Simulation summary

According to DFT-PBE, the (100) surface of LiLa2Ir (Fm-3m) has a surface energy σ of 0.47 J/m^2.